Within SOGGA, the ZnAg2F5(110) surface [Cmcm] (film thickness 8.0 Å) is found to have a WF of 6.56 eV.